Calculated properties

[DFT-r2SCAN] hexagonal Ca2 Mg1 Zn3 in P6₃/mmc, neutral Zn-on-Ca antisite defect, vs. pure elements, 36 atoms/cell: formation energy = 0.76 eV
[DFT-PBEsol] monoclinic Bi4 In5 Sn2 in P2/m, neutral Sn-site vacancy, vs. pure elements, 33 atoms/cell: formation energy = 0.28 eV
[DFT-PBEsol] orthorhombic Au1 Rh2 Sc5 in Fmmm, neutral Sc-site vacancy (9-fold site), vs. pure elements, 32 atoms/cell: formation energy = 2.26 eV
[DFT-HSE06] orthorhombic Al4 Mo1 Ni2 Ti1 in Pmm2, neutral Al-site vacancy (next to 4 Al, 2 Mo, 6 Ni and 2 Ti), vs. pure elements, 32 atoms/cell (remark: doubtful: it includes the strain energy of another functional's geometry): formation energy = 3.02 eV
[DFT-r2SCAN] monoclinic Mg2 Sr1 Zn9 in C2/m, neutral He at an interstitial site, vs. pure elements, 36 atoms/cell: formation energy = 1.84 eV
[DFT-PBEsol] orthorhombic Pb8 S1 Se6 Te1 in Cmmm, neutral Pb-site vacancy (next to 1 S and 5 Se), vs. pure elements, 32 atoms/cell: formation energy = 2.29 eV
[r2SCAN+rVV10] hexagonal C4 Ge3 Si1 in P6̄m2, neutral Si-on-Ge antisite defect (site 2 of 2), vs. pure elements, 32 atoms/cell: formation energy = -1.20 eV
[DFT-r2SCAN] monoclinic Mg4 Pb4 S7 Se1 in C2/m, neutral Mg-site vacancy (next to 5 S and 1 Se), vs. pure elements, 32 atoms/cell: formation energy = 4.50 eV